DFT results

With CCSD(T) at the basis limit, we obtain for the insertion AlF + H3Si–PH2 → H3Si–AlF–PH2 a binding energy of the complex of 9.19 kJ/mol, an insertion barrier of 104.86 kJ/mol and a reaction energy of -82.53 kJ/mol.
Calculations on O/Ru(1 ML)/Ir(111) (ε = +4.5%) with the mean of r²SCAN and BEEF-vdW yield a O adsorption energy at 1/4 ML of -3.18 eV, a O adsorption energy from 1/4 to 1/2 ML of -2.49 eV and an energy of swapping the top two layers under oxygen of 0.20 eV/atom.
Calculations on the C-doped Mo Σ3(111) GB (substitution at the compact site) with r²SCAN yield an excess volume of 0.486 Å and a specific resistance of 1.179 fΩ m².
Calculations on the second structural variant of the Σ9(114) boundary in cobalt with one carbon atom in interstice 1 and another in interstice 3 with r²SCAN yield a segregation energy per defect of -0.8 eV, a boundary energy of 0.19 J/m², an excess volume of 0.328 Å and a specific resistance of 0.926 fΩ m².
Calculations on oxygen adsorbed on Tc(0001) with r²SCAN (VASP, free layers: 2, k points: 12, layers: 4) yield a O adsorption energy at 1/4 ML of -3.76 eV and a upright O vibration at 1/4 ML of 519 cm⁻¹.
Calculations on a Σ5(310) GB in Mo with interstitial O at site 1 with LDA (CP2K, unrelaxed, basis: double-ζ polarised, mesh ang: 24, reach ang: 12, transmission mesh ang: 130) yield a specific resistance of 0.945 fΩ m².
With HSE06 (CP2K, on a learned potential's structure), we obtain for boron moving across linkage 25 (Si²⁺-O-Si⁴⁺, bond angle of 148 degrees) at the interface between Si(001) and SiO2 (model A, system charge +1) a formation energy relative to the atom in crystalline Si and a host with the same charge of 0.85 eV.
Calculations on B_Si at the a-Ti0.50(Si,Ge)0.50/Si0.5Ge0.5 contact (sample 18, plane 1, site 1, neighbors: 1 Ti, 1 Ge, 3 Si) with r²SCAN (VASP, relaxed) yield a segregation energy from the bulk of -0.65 eV, a shift of the electron barrier of 0.180 eV and a volume added by the dopant of -8.22 Å³.
With HSE06 (VASP, on relaxed structures, cutoff ev: 600, fock grid: Normal, force limit: 0.02, mesh: 3), we obtain for the Si⁰ → Si³⁺ → O pathway for H diffusion at the +1.0% strained Si(110)–SiO2 interface (model H, entry 52, Si–Si = 2.31 Å, Si–O–Si = 146°, charge state +1) an energy change in the hop of 0.220 eV.
Calculations on O2 on Ni(111) with 1/2 ML O* with BEEF-vdW (VASP) yield a O2 dissociation barrier of 1.27 eV, a O2 dissociative adsorption energy of -0.26 eV and a work function before O2 arrives of 6.82 eV.
Calculations on the oxygen adlayer formed by exposing Os(0001) to 1.38 langmuirs of O2 at 350 K with kinetic Monte Carlo on BEEF-vdW (VASP) yield an oxygen coverage of 0.29 ML.
With r²SCAN (CP2K, on a learned potential's structure, mesh ang: 28, transmission mesh ang: 130), we obtain for a (31-40) ruthenium grain boundary (form 2) containing both sulfur (position 1) and oxygen (position 3) as interstitial impurities a specific resistance of 0.985 fΩ m².
Calculations on the amorphous Ti0.50(Si,Ge)0.50 contact to Si0.5Ge0.5 with Al replacing Ge in the film (wide sample 4, site 15, neighbouring atoms 5 Ti, 2 Ge and 2 Si) with HSE06 + spin-orbit coupling yield a segregation energy from the bulk of -1.00 eV and a shift of the electron barrier of -0.002 eV.
With HSE06 + spin-orbit coupling, we obtain for the sulfur dopant occupying the silicon position next to 3 Ge and 1 Si (site 1) within amorphous Ti0.50(Si,Ge)0.50 in contact with Si0.5Ge0.5 (wide sample 6) a segregation energy from the bulk of -2.21 eV and a shift of the electron barrier of -0.186 eV.
Calculations on oxygen adsorbed on Ce(111) with the mean of r²SCAN and BEEF-vdW yield a O adsorption energy at 1/4 ML of -5.44 eV and an energy of swapping the top two layers under oxygen of 0.00 eV/atom.
With the mean of r²SCAN and BEEF-vdW, we obtain for O/Nb(110) (ε = +0.5%) a O adsorption energy at 1/4 ML of -4.82 eV, a upright O vibration at 1/4 ML of 467 cm⁻¹ and an energy of swapping the top two layers under oxygen of 0.00 eV/atom.